DFT results

[ωB97M-V//ωB97X-D3(BJ)] gas-phase dissociative electron attachment e⁻ + RuEt(CO)2 → Ru(CO)2 + C2H5⁻ (remark: not checked against measurements): thermochemical threshold energy at 0 K = 2.87 eV
[B2GP-PLYP-D3(BJ)//ωB97X-D3(BJ)] dissociative electron attachment to gas-phase MoOCl yielding O⁻ and MoCl (remark: not checked against measurements): thermochemical threshold energy at 0 K = 5.03 eV
[r²SCAN-D4//ωB97X-D3(BJ)] the gas-phase dissociative ionization e⁻ + TaCl4(OSiMe3) → TaCl4 + OSiMe3⁺ (rearranged) + 2 e⁻ (remark: not checked against measurements): thermochemical threshold energy at 0 K = 11.00 eV
[B2GP-PLYP-D3(BJ)//ωB97X-D3(BJ)] process ZnF(g) + e⁻ → Zn⁺(g) + F(g) + 2e⁻ (remark: not checked against measurements): thermochemical threshold energy at 0 K = 12.21 eV
[ωB97M-V//ωB97X-D3(BJ)] the gas-phase dissociative ionization e⁻ + PdS → Pd⁺ + S + 2 e⁻ (remark: not checked against measurements; includes a large, rough spin-orbit shift): thermochemical threshold energy at 0 K = 10.60 eV
[CCSD(T)//ωB97X-D3(BJ)] dissociative electron attachment to gas-phase LaOCl yielding O⁻ and LaCl (remark: not checked against measurements; a ground state's spin is unsure): thermochemical threshold energy at 0 K = 6.32 eV
[PBE0-D3(BJ)//ωB97X-D3(BJ)] gas-phase dissociative electron attachment e⁻ + EtCOMe → CH3CH2C(O)CH2 + H⁻, parent molecule: 2-butanone (remark: not checked against measurements): thermochemical threshold energy at 0 K = 3.35 eV
[CCSD(T)//ωB97X-D3(BJ)] gas-phase electron-impact dissociative ionization e + NiBr₂ → NiBr⁺ + Br + 2e (remark: not checked against measurements; a ground state's spin is unsure): thermochemical threshold energy at 0 K = 12.26 eV